Relaxed structures from a DFT study of interstitial C near the interface of SiO2 on 4H-SiC(1-100)

They can include metastable forms and reference structures, such as a clean host or a free molecule. Learned potentials proposed many of the starting structures, and made any amorphous part.

A periodic cell (C81H4O69Si112, charge -2), relaxed in r2SCAN:
266
Lattice="12.3112 0 0 0 10.0772 0 -0.1149 0.7693 25.09" pbc="T T T"
Si 7.606 5.174 0.184
C 7.753 7.072 0.231
C 1.526 7.188 0.235
H 3.038 9.988 0.205
Si 1.548 5.281 0.272
Si 10.759 5.151 0.353
C 10.754 7.043 0.366
C 4.608 7.133 0.587
Si 6.109 2.688 1.137
Si 3.001 2.758 1.137
C 6.105 4.548 1.051
C 3.058 4.635 1.137
C 9.168 4.556 1.143
Si 6.162 7.767 1.149
Si 12.297 2.666 1.181
C 0.012 4.549 1.156
Si -0.001 7.758 1.168
Si 3.066 7.762 1.212
Si 9.22 7.759 1.199
C 3.029 9.64 1.247
C 12.238 9.64 1.217
C 6.198 9.659 1.206
C 9.207 9.657 1.211
Si 9.189 2.715 1.25
Si 4.602 0.196 2.027
C 4.555 2.094 2.011
Si 1.499 0.205 2.063
Si 7.68 0.198 2.115
Si 10.733 0.191 2.116
C 1.507 2.088 2.078
C 7.651 2.088 2.096
C 10.748 2.089 2.1
Si 6.122 5.226 2.847
Si -0.002 5.204 2.935
Si 3.076 5.25 2.891
Si 9.194 5.216 2.921
C -0.01 7.106 2.949
C 3.042 7.134 2.999
C 6.203 7.117 2.962
C 9.227 7.114 2.965
Si 1.517 2.715 3.831
Si 4.582 2.716 3.786
Si 7.665 2.716 3.837
Si 10.754 2.711 3.85
C 1.532 4.599 3.842
C 4.601 4.603 3.802
C 7.662 4.597 3.818
C 10.75 4.597 3.826
Si 4.621 7.743 3.801
Si 10.766 7.734 3.837
C 4.609 9.638 3.827
Si 1.52 7.745 3.853
Si 7.694 7.738 3.854
C 1.505 9.636 3.851
C 7.691 9.629 3.88
C 10.751 9.625 3.879
Si -0.018 0.189 4.737
Si 3.061 0.184 4.702
Si 6.137 0.188 4.713
Si 9.219 0.188 4.749
C -0.023 2.086 4.74
C 3.056 2.083 4.712
C 6.123 2.083 4.703
C 9.215 2.084 4.742
Si 1.522 5.229 5.608
Si 4.603 5.23 5.569
Si 7.677 5.23 5.586
Si 10.755 5.228 5.598
C 1.514 7.122 5.645
C 4.612 7.124 5.606
C 7.701 7.12 5.636
C 10.764 7.119 5.627
Si -0.024 2.711 6.495
Si 3.057 2.708 6.47
Si 6.136 2.708 6.458
Si 9.223 2.71 6.5
C -0.026 4.599 6.512
C 3.068 4.597 6.502
C 6.134 4.595 6.474
C 9.223 4.598 6.499
Si -0.019 7.744 6.519
Si 3.071 7.741 6.491
Si 6.152 7.744 6.483
Si 9.231 7.745 6.51
C -0.019 9.632 6.521
C 3.06 9.632 6.496
C 6.146 9.633 6.499
C 9.231 9.635 6.528
C 4.602 2.079 7.339
C 1.511 2.082 7.373
C 7.676 2.083 7.368
C 10.763 2.091 7.419
Si 1.522 10.264 7.381
Si 4.603 10.261 7.358
Si 7.685 10.266 7.378
Si 10.765 10.27 7.408
Si 6.138 5.226 8.233
Si -0.033 5.228 8.286
Si 3.07 5.224 8.279
Si 9.226 5.23 8.269
C -0.025 7.12 8.313
C 3.075 7.118 8.289
C 6.162 7.118 8.263
C 9.234 7.123 8.295
Si 1.504 2.7 9.132
Si 4.609 2.705 9.082
Si 7.677 2.709 9.126
C 7.671 4.597 9.111
Si 4.638 7.733 9.146
C 4.612 9.617 9.135
Si 10.765 2.716 9.195
C 1.506 4.59 9.161
C 4.625 4.594 9.177
C 10.744 4.607 9.228
Si 1.529 7.744 9.164
Si 7.693 7.749 9.159
Si 10.749 7.75 9.2
C 1.518 9.631 9.17
C 7.696 9.635 9.16
C 10.772 9.64 9.195
C 3.069 2.047 9.924
C 6.124 2.071 9.972
C 9.209 2.082 10.037
Si 3.077 10.227 10.014
Si 6.144 10.264 10.001
C 0.001 2.1 10.121
Si -0.006 10.272 10.09
Si 9.231 10.276 10.055
Si 1.502 5.237 10.921
Si 7.665 5.236 10.852
C 1.535 7.127 10.949
C 4.682 7.114 10.937
C 7.699 7.134 10.949
Si 4.665 5.221 10.982
Si 10.736 5.26 11.028
C 10.732 7.152 11.014
Si 3.055 2.703 11.614
Si 6.084 2.675 11.719
Si 9.224 2.688 11.802
C 3.053 4.587 11.752
C 9.138 4.564 11.789
Si 3.129 7.696 11.78
Si -0.011 7.764 11.825
Si 6.189 7.8 11.832
C 3.091 9.568 11.806
C 6.154 9.674 11.773
C 9.238 9.695 11.849
Si 0.001 2.759 11.928
C 6.223 4.549 11.87
C -0.025 4.652 11.937
Si 9.195 7.817 11.879
C 0 9.628 11.893
C 1.628 2.061 12.648
C 4.531 2.088 12.6
C 7.619 2.114 12.642
C 10.752 2.091 12.723
Si 1.585 10.237 12.686
Si 4.609 10.275 12.66
Si 7.665 10.325 12.68
Si 10.782 10.296 12.791
O 8.713 4.937 13.166
O 3.312 6.916 13.229
O -0.052 7.104 13.332
Si 7.167 4.442 13.531
Si 3.012 5.329 13.454
O 6.395 7.484 13.463
O 8.994 7.556 13.511
Si 0.105 5.503 13.619
H 10.685 2.477 13.75
O 7.321 2.829 13.899
O 2.135 2.53 13.954
Si 3.78 2.769 14.131
H 4.645 9.821 14.066
O 1.587 5.25 14.205
O 7.626 9.709 14.196
O 1.737 9.791 14.235
O 4.022 4.396 14.336
Si 7.67 8.078 14.329
O 10.858 9.839 14.364
O 11.406 5.06 14.797
O 6.665 5.108 14.881
O 4.213 2.059 15.491
O 2.846 7.783 15.631
Si 1.805 9.029 15.651
O 7.669 7.778 15.914
O 0.292 8.528 15.949
Si 11.227 9.386 15.879
O 11.014 3.062 16.441
Si 11.335 4.65 16.36
Si 6.106 5.151 16.393
O 5.059 6.386 16.436
O 10.029 8.546 16.519
O 11.477 0.577 16.832
Si 3.978 7.521 16.772
O 2.321 10.084 16.78
Si 4.203 2.809 16.928
O 5.481 3.773 16.966
O 10.11 5.435 17.041
O 2.938 3.801 17.095
O 0.442 4.888 17.144
O 4.66 8.998 17.057
Si 8.573 8.332 17.182
O 7.402 5.276 17.3
Si 11.665 2.007 17.487
O 0.908 2.385 17.733
Si 3.644 10.111 17.738
O 7.948 9.714 17.795
O 4.217 1.541 17.94
Si 1.522 3.884 17.858
Si 8.808 5.534 18.002
O 3.106 7.118 18.082
O 8.703 7.149 18.318
O 10.977 2.15 18.93
O 8.939 4.364 19.125
O 3.295 9.524 19.202
O 1.82 4.296 19.382
Si 8.133 10.215 19.368
Si 3.402 7.914 19.477
O 9.692 9.771 19.556
O 7.945 1.788 19.695
O 4.963 7.508 19.725
O 7.124 9.221 20.174
Si 8.547 3.271 20.299
O 11.799 8.179 20.367
Si 11.235 2.167 20.539
O 2.21 7.54 20.482
Si 10.725 9.364 20.742
Si 6.082 8.095 20.775
Si 1.211 4.309 20.893
O 11.543 0.661 21.043
O 0.131 3.115 20.978
O 9.86 2.791 21.119
O 0.453 5.741 21.061
Si 0.715 7.344 21.1
O 7.737 4.249 21.346
O 6.815 6.769 21.367
O 5.133 8.926 21.734
O 9.69 8.991 21.913
O 2.387 3.972 21.959
Si 7.758 5.692 22.165
O 9.201 6.481 22.265
O 0.715 7.893 22.594
Si 9.346 7.917 23.057
O 2.89 9.278 23.073
Si 4.49 8.943 23.221
Si 2.735 4.298 23.525
O 7.42 5.398 23.719
Si 1.46 8.851 23.662
O 0.688 10.305 23.689
O 5.047 10.425 23.732
O 4.205 4.878 23.784
O 7.673 0.886 23.879
O 10.476 0.87 23.908
O 1.535 5.372 23.872
O 7.973 8.249 23.898
H 10.672 5.505 24.028
O 10.636 8.117 24.027
C 4.775 7.514 24.177
Si 11.958 1.046 24.596
Si 6.187 1.063 24.581
Si 9.068 1.213 24.637
O 2.651 3.073 24.636
O 5.983 2.677 24.773
O 12.167 2.667 24.795
O 9.087 2.835 24.843
Si 4.503 6.012 25.061

A periodic cell (C81H4O69Si112), relaxed in r2SCAN:
266
Lattice="12.3112 0 0 0 10.0772 0 -0.1149 0.7693 25.09" pbc="T T T"
Si 4.5 5.3 0.177
C 1.463 7.205 0.21
C 4.591 7.203 0.197
H 3.028 10.056 0.182
Si 1.454 5.317 0.293
C 10.71 7.059 0.307
Si 10.703 5.165 0.36
C 7.62 7.421 0.494
C 6.055 4.583 0.987
Si 6.064 2.692 1.137
Si 12.279 2.685 1.149
Si 3.004 2.813 1.124
C 9.09 4.567 1.075
Si 3.023 7.786 1.129
Si 9.173 2.722 1.213
C 12.276 4.572 1.16
C 3.004 4.704 1.18
Si 12.254 7.784 1.165
Si 9.224 7.931 1.155
C 3.025 9.656 1.206
C 6.125 9.688 1.23
C 12.222 9.666 1.195
C 9.219 9.777 1.228
Si 6.042 7.803 1.253
Si 1.482 0.221 2.044
C 1.506 2.116 2.027
C 4.519 2.135 2.016
Si 4.556 0.241 2.054
Si 7.65 0.235 2.115
Si 10.736 0.258 2.12
C 7.614 2.124 2.064
C 10.739 2.142 2.077
Si 6.091 5.247 2.86
Si 12.258 5.234 2.939
Si 3.018 5.279 2.945
Si 9.136 5.265 2.861
C 12.261 7.135 2.93
C 3.019 7.167 2.926
C 9.189 7.168 2.899
C 6.065 7.138 2.981
Si 1.489 2.736 3.815
Si 4.545 2.74 3.805
Si 7.633 2.743 3.823
Si 10.722 2.752 3.834
C 1.484 4.625 3.837
C 4.563 4.625 3.794
C 7.624 4.633 3.784
C 10.69 4.637 3.792
Si 1.482 7.777 3.825
Si 4.542 7.779 3.847
Si 7.643 7.768 3.818
Si 10.724 7.768 3.824
C 1.477 9.666 3.828
C 4.561 9.67 3.832
C 7.651 9.657 3.862
C 10.725 9.659 3.862
Si 3.019 0.214 4.715
Si 6.101 0.215 4.718
Si 9.189 0.214 4.74
Si 12.261 0.216 4.732
C 3.018 2.109 4.704
C 6.093 2.111 4.688
C 9.181 2.113 4.712
C 12.259 2.115 4.711
Si 1.483 5.251 5.613
Si 4.566 5.25 5.581
Si 7.641 5.254 5.575
Si 10.711 5.256 5.581
C 1.487 7.145 5.609
C 4.557 7.145 5.614
C 7.656 7.145 5.593
C 10.725 7.146 5.6
Si 3.02 2.727 6.475
Si 6.106 2.727 6.458
Si 9.19 2.73 6.489
Si 12.256 2.732 6.485
C 3.031 4.616 6.491
C 6.103 4.615 6.458
C 9.184 4.619 6.473
C 12.244 4.621 6.489
Si 3.026 7.763 6.505
Si 6.114 7.766 6.479
Si 9.192 7.768 6.492
Si 12.259 7.766 6.502
C 3.022 9.653 6.493
C 6.112 9.654 6.488
C 9.197 9.656 6.509
C 12.263 9.654 6.505
C 4.569 2.097 7.327
C 1.475 2.1 7.362
C 7.646 2.099 7.352
C 10.731 2.108 7.396
Si 1.485 10.283 7.386
Si 4.57 10.278 7.362
Si 7.655 10.283 7.376
Si 10.734 10.287 7.403
Si 6.11 5.239 8.23
C 6.132 7.132 8.246
Si 3.039 5.238 8.281
Si 9.195 5.244 8.257
Si 12.246 5.242 8.277
C 3.041 7.132 8.284
C 9.2 7.137 8.268
C 12.259 7.135 8.287
Si 1.472 2.711 9.131
Si 4.58 2.716 9.081
Si 7.651 2.719 9.122
C 1.476 4.6 9.146
C 7.644 4.607 9.093
Si 4.609 7.744 9.146
C 4.583 9.628 9.128
C 7.669 9.645 9.149
Si 10.738 2.725 9.187
C 4.596 4.605 9.164
C 10.714 4.617 9.205
Si 1.497 7.755 9.164
Si 7.665 7.76 9.152
Si 10.72 7.761 9.185
C 1.487 9.642 9.165
C 10.745 9.65 9.183
C 3.038 2.057 9.915
C 6.097 2.078 9.959
C 9.184 2.087 10.021
Si 3.048 10.236 10.016
Si 6.118 10.271 10.001
C -0.029 2.106 10.113
Si -0.034 10.28 10.096
Si 9.206 10.282 10.053
Si 7.644 5.24 10.841
Si 1.48 5.241 10.914
C 1.51 7.132 10.94
C 4.659 7.117 10.93
C 7.676 7.138 10.935
Si 4.644 5.224 10.978
Si 10.715 5.263 11.013
C 10.709 7.156 10.991
Si 3.028 2.702 11.614
Si 6.062 2.676 11.713
C 3.031 4.591 11.743
Si 9.204 2.684 11.795
C 9.121 4.561 11.768
Si 3.107 7.701 11.778
Si -0.037 7.766 11.818
Si 6.17 7.801 11.832
C 3.069 9.572 11.799
C 6.134 9.675 11.768
C 9.217 9.695 11.845
Si -0.022 2.755 11.931
C 6.205 4.55 11.855
C -0.045 4.65 11.915
Si 9.174 7.818 11.87
C -0.021 9.629 11.897
C 4.509 2.089 12.587
C 7.598 2.109 12.633
C 1.606 2.05 12.658
C 10.727 2.087 12.723
Si 1.57 10.22 12.709
Si 4.588 10.276 12.656
Si 7.644 10.319 12.687
Si 10.759 10.29 12.803
O 8.703 4.937 13.141
O 3.289 6.928 13.231
O 12.225 7.097 13.317
Si 7.161 4.441 13.512
Si 2.999 5.335 13.45
O 6.385 7.48 13.459
O 8.983 7.548 13.499
Si 0.091 5.497 13.595
H 10.656 2.483 13.746
O 7.305 2.83 13.884
O 2.119 2.532 13.955
Si 3.766 2.77 14.122
H 4.626 9.82 14.061
O 1.57 5.253 14.188
O 1.758 9.715 14.244
O 7.611 9.693 14.2
O 4.013 4.397 14.323
Si 7.664 8.06 14.334
O 10.838 9.815 14.375
O 11.4 5.019 14.76
O 6.681 5.115 14.859
O 4.208 2.042 15.47
O 2.831 7.694 15.744
Si 1.8 8.957 15.673
O 7.685 7.734 15.919
O 0.276 8.461 15.935
Si 11.222 9.343 15.883
Si 11.38 4.598 16.317
O 11.085 3.005 16.397
Si 6.148 5.115 16.377
O 5.127 6.369 16.435
O 10.007 8.561 16.571
O 11.542 0.523 16.834
Si 4.05 7.492 16.809
O 2.313 10.02 16.801
Si 4.234 2.795 16.902
O 5.531 3.728 16.93
O 10.157 5.366 17.01
O 4.685 8.996 17.047
O 3.009 3.837 17.07
O 0.484 4.861 17.1
Si 8.571 8.217 17.224
O 7.453 5.196 17.279
Si 11.768 1.967 17.434
O 1.013 2.354 17.642
Si 3.655 10.096 17.726
Si 1.578 3.868 17.797
O 4.21 1.532 17.921
Si 8.865 5.412 17.974
O 7.849 9.478 17.982
O 3.375 7.062 18.224
O 8.767 7.018 18.335
O 11.137 2.137 18.905
O 9.019 4.193 19.048
O 3.353 9.524 19.218
O 1.85 4.258 19.339
O 9.789 9.711 19.529
Si 8.186 10.042 19.489
Si 3.572 7.947 19.568
O 8.005 1.614 19.691
O 12.149 8.226 20.019
O 5.085 7.71 20.071
Si 8.649 3.072 20.198
Si 11.375 2.117 20.507
Si 10.993 9.276 20.518
O 2.426 7.478 20.584
O 7.278 9.16 20.559
Si 1.261 4.332 20.841
O 0.229 3.1 21.029
O 0.506 5.77 20.983
Si 0.865 7.355 20.964
O 11.704 10.67 20.968
O 9.959 2.656 21.067
Si 6.29 7.954 21.122
O 7.767 3.977 21.226
O 7.053 6.533 21.346
O 10.162 8.514 21.649
O 2.473 4.148 21.931
Si 7.926 5.357 22.071
O 9.451 6.019 22.181
O 0.692 7.972 22.441
O 5.535 8.284 22.522
Si 9.773 7.507 22.793
O 2.974 8.962 23.135
Si 2.738 4.532 23.48
O 8.358 7.972 23.462
O 7.487 4.927 23.582
Si 1.42 8.81 23.608
Si 4.519 8.89 23.621
O 4.071 5.467 23.744
O 0.774 10.322 23.681
O 5.009 10.45 23.737
O 7.655 0.844 23.918
O 10.485 0.822 23.89
O 1.439 5.438 23.883
O 10.836 7.97 23.957
H 10.66 5.47 24.057
C 7.577 7.48 24.446
Si 11.977 1.045 24.561
Si 6.171 1.081 24.599
Si 9.081 1.224 24.618
O 2.852 3.293 24.565
O 5.939 2.691 24.765
O 12.188 2.67 24.761
O 9.099 2.844 24.8
Si 7.444 5.725 25.02

A periodic cell (C81H4O69Si112, charge -2), relaxed in r2SCAN:
266
Lattice="12.3112 0 0 0 10.0772 0 -0.1149 0.7693 25.09" pbc="T T T"
Si 4.504 5.306 0.173
C 1.457 7.216 0.225
C 4.577 7.204 0.202
H 3.032 10.053 0.181
Si 10.675 5.241 0.291
Si 1.444 5.329 0.292
C 10.66 7.138 0.307
C 7.697 7.407 0.368
C 6.052 4.583 0.994
Si 6.058 2.699 1.135
Si 12.272 2.719 1.146
Si 3.003 2.822 1.131
C 9.104 4.554 1.065
C 12.252 4.602 1.147
Si 3.026 7.79 1.124
Si 12.225 7.805 1.128
Si 9.18 2.735 1.223
C 2.999 4.71 1.183
Si 6.106 7.786 1.157
Si 9.207 7.926 1.184
C 3.025 9.662 1.209
C 6.135 9.679 1.223
C 12.222 9.69 1.193
C 9.223 9.79 1.237
Si 1.478 0.236 2.032
Si 4.569 0.237 2.039
C 1.501 2.133 2.033
C 4.517 2.133 2.025
Si 7.652 0.239 2.103
Si 10.737 0.268 2.116
C 7.611 2.128 2.069
C 10.747 2.147 2.086
Si 6.098 5.251 2.832
Si 9.134 5.267 2.834
Si 12.246 5.248 2.916
Si 3.017 5.286 2.938
C 6.084 7.143 2.94
C 12.248 7.149 2.916
C 3.017 7.173 2.928
C 9.174 7.17 2.933
Si 1.487 2.747 3.81
Si 4.546 2.746 3.798
Si 7.631 2.749 3.815
Si 10.724 2.761 3.829
C 1.478 4.635 3.834
C 4.565 4.632 3.793
C 7.625 4.635 3.781
C 10.69 4.644 3.793
Si 1.476 7.783 3.806
Si 4.559 7.78 3.814
Si 7.636 7.768 3.812
Si 10.716 7.771 3.816
C 1.477 9.674 3.824
C 4.565 9.672 3.829
C 7.65 9.661 3.864
C 10.726 9.664 3.866
Si 3.022 0.217 4.702
Si 6.104 0.218 4.708
Si 9.189 0.218 4.731
Si 12.262 0.222 4.724
C 3.017 2.114 4.706
C 6.093 2.114 4.692
C 9.182 2.118 4.715
C 12.26 2.121 4.716
Si 1.482 5.257 5.602
Si 4.57 5.255 5.569
Si 7.642 5.258 5.562
Si 10.712 5.261 5.571
C 4.564 7.15 5.601
C 7.652 7.148 5.598
C 1.486 7.152 5.604
C 10.728 7.151 5.604
Si 3.022 2.732 6.469
Si 6.107 2.731 6.452
Si 9.192 2.734 6.482
Si 12.258 2.736 6.481
C 3.032 4.621 6.49
C 6.105 4.618 6.457
C 9.186 4.623 6.473
C 12.245 4.625 6.491
Si 3.031 7.766 6.488
Si 6.114 7.769 6.472
Si 9.193 7.77 6.484
Si 12.261 7.769 6.495
C 3.026 9.657 6.489
C 6.114 9.657 6.488
C 9.2 9.659 6.509
C 12.267 9.658 6.505
C 4.571 2.1 7.329
C 1.478 2.103 7.365
C 7.648 2.103 7.353
C 10.734 2.111 7.398
Si 1.49 10.285 7.38
Si 4.573 10.281 7.354
Si 7.658 10.285 7.369
Si 10.738 10.289 7.397
Si 6.113 5.242 8.224
C 6.134 7.135 8.246
Si 3.042 5.24 8.274
Si 9.198 5.247 8.251
Si 12.25 5.245 8.272
C 3.046 7.135 8.279
C 9.205 7.14 8.267
C 12.265 7.137 8.288
Si 1.477 2.712 9.131
Si 4.583 2.719 9.079
Si 7.655 2.722 9.118
C 1.48 4.603 9.148
C 7.647 4.609 9.094
Si 4.613 7.746 9.142
Si 7.668 7.762 9.146
C 4.588 9.631 9.126
C 7.675 9.648 9.147
Si 10.743 2.727 9.184
C 4.6 4.608 9.164
C 10.719 4.618 9.207
Si 1.503 7.757 9.16
Si 10.726 7.762 9.18
C 1.495 9.643 9.164
C 10.753 9.652 9.183
C 3.043 2.06 9.92
C 6.101 2.081 9.96
C 9.188 2.089 10.021
Si 3.054 10.239 10.014
Si 6.124 10.273 9.996
Si 9.213 10.284 10.049
C -0.023 2.106 10.116
Si -0.023 10.278 10.096
Si 7.649 5.24 10.84
Si 1.485 5.241 10.916
C 1.517 7.132 10.942
C 4.665 7.119 10.929
C 7.683 7.139 10.929
Si 4.649 5.225 10.977
Si 10.721 5.262 11.013
C 10.717 7.156 10.987
Si 3.035 2.702 11.621
Si 6.068 2.678 11.713
C 3.036 4.593 11.746
Si 9.21 2.685 11.794
C 9.125 4.562 11.77
Si 3.114 7.703 11.778
Si -0.032 7.762 11.822
Si 6.179 7.802 11.829
C 3.081 9.574 11.796
C 6.143 9.677 11.764
C 9.229 9.697 11.839
Si -0.014 2.752 11.934
C -0.04 4.646 11.92
C 6.211 4.551 11.856
Si 9.183 7.82 11.86
C -0.004 9.626 11.9
C 4.517 2.092 12.593
C 7.605 2.109 12.63
C 1.615 2.045 12.668
C 10.734 2.084 12.723
Si 1.589 10.211 12.725
Si 4.599 10.278 12.656
Si 7.655 10.318 12.681
Si 10.775 10.286 12.802
O 8.706 4.934 13.145
O 3.293 6.935 13.233
O 12.215 7.083 13.317
Si 7.163 4.442 13.522
Si 3.006 5.342 13.455
O 6.4 7.479 13.451
O 8.996 7.545 13.483
Si 0.089 5.485 13.609
H 10.663 2.478 13.747
O 7.311 2.828 13.882
O 2.13 2.535 13.962
Si 3.778 2.774 14.137
H 4.644 9.818 14.058
O 1.577 5.26 14.186
O 1.821 9.696 14.249
O 7.626 9.689 14.19
O 4.019 4.403 14.322
Si 7.683 8.055 14.33
O 10.88 9.801 14.362
O 11.417 4.982 14.777
O 6.671 5.111 14.863
O 4.234 2.052 15.477
Si 1.872 8.95 15.7
O 2.894 7.682 15.802
O 7.722 7.721 15.901
O 0.341 8.456 15.919
Si 11.274 9.313 15.871
Si 11.398 4.575 16.35
O 11.084 2.988 16.445
Si 6.185 5.117 16.407
O 5.174 6.373 16.484
O 10.08 8.468 16.504
O 2.368 10.027 16.812
O 11.552 10.581 16.812
Si 4.262 2.789 16.925
O 5.555 3.728 16.94
Si 4.101 7.492 16.905
O 10.198 5.371 17.038
O 3.029 3.822 17.085
O 0.516 4.835 17.1
O 4.729 9.005 17.088
Si 8.634 8.225 17.197
O 7.522 5.161 17.254
Si 11.782 1.929 17.463
O 1.032 2.326 17.615
Si 1.596 3.835 17.814
Si 3.691 10.084 17.787
O 4.243 1.531 17.939
O 8.003 9.56 17.853
Si 8.901 5.425 18.01
O 8.783 7.035 18.314
O 3.445 7.077 18.316
O 11.19 2.054 18.942
O 9.059 4.236 19.098
O 3.355 9.529 19.26
O 1.849 4.199 19.358
Si 8.2 10.056 19.433
O 8.071 1.646 19.588
O 9.782 9.659 19.601
Si 3.668 7.961 19.694
O 12.156 8.22 20.072
Si 8.662 3.065 20.208
O 5.158 7.791 20.172
O 7.134 9.242 20.308
Si 11.375 2.041 20.561
O 2.432 7.502 20.636
Si 10.927 9.175 20.655
Si 1.255 4.293 20.864
O 0.537 5.743 20.992
Si 0.865 7.346 21.008
O 9.974 2.648 21.073
O 0.241 3.043 21.05
O 11.646 10.608 21.067
O 7.73 3.868 21.246
O 6.808 6.313 21.239
Si 6.488 7.97 21.311
O 10.199 8.312 21.736
O 2.471 4.107 21.953
Si 7.747 5.289 22.074
O 9.172 6.049 22.315
O 7.785 8.309 22.411
O 0.678 7.917 22.512
O 5.353 8.169 22.53
Si 9.203 7.646 22.913
O 2.927 9.048 23.187
Si 2.737 4.521 23.491
O 7.246 4.798 23.577
Si 1.389 8.824 23.625
Si 4.481 8.883 23.617
O 0.74 10.335 23.687
O 5.018 10.436 23.733
O 4.066 5.447 23.759
O 7.657 0.878 23.924
O 10.483 0.92 23.88
O 1.44 5.426 23.895
H 10.714 5.586 23.984
O 10.438 8.257 24.003
C 7.939 7.312 24.461
Si 6.17 1.075 24.591
Si 11.964 1.08 24.558
Si 9.077 1.245 24.622
O 2.847 3.282 24.582
O -0.108 2.702 24.768
O 5.902 2.676 24.782
O 9.087 2.863 24.817
Si 7.439 5.669 24.948
